Simulation summary

Q: What does DFT-LDA give for KTaO3 perovskite ((001)-oriented film under -1% biaxial strain, space group P4mm, pseudocubic setting with a ≤ b) (remark: not checked against measurements; functionals disagree on how polar it is)?
A: The mean polar displacement of Ta along a is 0.000 Å, the mean polar displacement of Ta along b is 0.000 Å and the mean polar displacement of Ta along c is 0.029 Å.